With hybrid DFT (HSE06), we obtain for the ZnRu5Nb4 (101) surface (P4/mmm) (film thickness 12.3 Å) a density of states within about 0.2 eV of the Fermi level of 0.307 states/eV per atom.